1. BeSiP2 [I-42d]: BSE on r2SCAN P K-edge XLD 0.04 Mb, BSE core-exciton binding energy of the first P K-edge peak -0.7 eV
2. Li2CeP2 [P-3m1]: BSE on r2SCAN P K-edge XLD 0.08 Mb, BSE core-exciton binding energy of the first P K-edge peak -0.1 eV
3. Be2Sn2As3P [C2]: BSE on r2SCAN P K-edge XLD 0.50 Mb, BSE core-exciton binding energy of the first P K-edge peak 0.0 eV
4. ordered InAs0.5P0.5 [P-4m2]: BSE on r2SCAN P K-edge XLD 0.06 Mb, BSE core-exciton binding energy of the first P K-edge peak -1.9 eV
5. CsP3O8 [P-3]: BSE on r2SCAN P K-edge XLD 0.83 Mb, BSE core-exciton binding energy of the first P K-edge peak 2.0 eV
6. o-P2O5: BSE on r2SCAN P K-edge XLD 0.51 Mb, BSE core-exciton binding energy of the first P K-edge peak 2.2 eV
7. chalcopyrite SnCdP2: BSE on r2SCAN P K-edge XLD 0.06 Mb, BSE core-exciton binding energy of the first P K-edge peak -0.4 eV